When LiKTe in P4/nmm (+3% equibiaxial strain in (001), other strain components zero) is calculated with rev-vdW-DF2 (remark: doubtful), the hole effective mass (harmonic mean over directions) is 0.531 m0.